- adsorbed layer of 1,3-C6H8 on Ir(100), 1.19 nm² cell, chd: 1,3-cyclohexadiene: optB88-vdW//rev-vdW-DF2 (remark: not checked against measurements) coverage-averaged adsorption energy at 0.8/nm², per adsorbate, negative when stable -2.85 eV, coverage-averaged adsorption energy at 1.7/nm², per adsorbate, negative when stable -2.83 eV, coverage-averaged adsorption energy at 2.5/nm², per adsorbate, negative when stable -2.41 eV, coverage-averaged adsorption energy at 3.4/nm², per adsorbate, negative when stable -2.24 eV